Calculated properties

Task: estimate the r²SCAN+rVV10 result for the etch step (*CH2)2(*O)SiF + HF(g) + NH3(g) → (*CH2)2SiF2 + *OH + NH3(g) (HF breaking the Si-O back bond, with NH3 as the proton's relay; CH2 in place of two of the site's O neighbours) on α-cristobalite SiO2(101) with 4.9 single silanols per nm² (1.63 nm² cell).
Answer: zero-point correction to the activation barrier (from the adsorbed state) 0.12 eV, zero-point correction to the transition-state energy (relative to the separated reactants) 0.27 eV, zero-point correction to the co-adsorption energy of both molecules before reaction 0.15 eV and zero-point correction to the reaction energy (from the separated reactants to the separated products) 0.09 eV

Task: estimate the r²SCAN+rVV10 result for the reaction N-H* + SiMe4 → N-SiMe3* + CH4 (first ligand exchange) on (0001) surface of β-Si₃N₄ covered with NH₂ (6.0 nm⁻²) and NH (6.0 nm⁻²) (periodic cell with a 1.50 nm² cross section).
Answer: zero-point correction to the activation barrier (from the adsorbed state) -0.10 eV, zero-point correction to the transition-state energy (relative to the separated reactants) -0.10 eV, zero-point correction to the adsorption energy before reaction 0.00 eV and zero-point correction to the reaction energy (from the separated reactants to the separated products) -0.06 eV